Computed values

Crystal  Case  Theory  Remark  Result
reaction Al(EtCp)(CH3)* → Al(EtCp)* + CH3* on Al-terminated Ni2Al3(10-11)  -  harmonic transition-state theory on RPBE//rev-vdW-DF2  an adsorbate's ring lies on the surface, and has nearly left its metal; the barrier may be too low, as DFT didn't follow the whole path  log10 of the forward rate constant in s⁻¹ at 200 °C 11.9; log10 of the forward rate constant in s⁻¹ at 300 °C 12.2; log10 of the forward rate constant in s⁻¹ at 400 °C 12.5
H_i defect in amorphous In-Sn oxide, cation ratio In:Sn = 5:1  155-atom model no. 4  DD-PBE0  a learned potential made the glass; the activation energy is too high, to judge by measurements on In-Ga-Zn oxides  long-range migration barrier from the lowest-energy site, charge state +1 1.52 eV